First-principles data

compound & symmetry & case & functional & enthalpy of dissolution per Au atom [eV] & solution energy of Au at the solubility limit [eV] & misfit volume of Au [Å^3] \\
\hline
Hf2Nb2Rh & I4/mmm & dilute Au solute & r²SCAN & -1.30 & 0.08 & 4.4 \\
Zr$_{3}$Si$_{2}$ & P4/mbm & Au at infinite dilution & r²SCAN & -0.40 & 0.48 & 6.6 \\
Co$_{13}$Ga$_{3}$ & Amm2 & Au at infinite dilution & r²SCAN & 0.75 & 0.81 & 8.4 \\
TaRu7 & P-6m2 & dilute Au solute & r²SCAN & 0.49 & 0.49 & 2.8 \\